compound, symmetry, case, method, vacuum work function [eV]
vulcanite (CuTe), -, "freestanding sheet, 2-layer stack", r²SCAN+D4, 4.54
ordered W0.5Mo0.5Ge(10-10) surface, P-3m1, 5.4 Å slab, GGA-PBEsol, 4.84